Calculated properties

Task: estimate the r2SCAN meta-GGA result for tetragonal LaYPt4Ge4 (P4mm).
Answer: mean Bader basin volume (La) 20.8 Å³, mean Bader basin volume (Y) 15.9 Å³, mean Bader basin volume (Pt) 22.9 Å³ and mean Bader basin volume (Ge) 15.3 Å³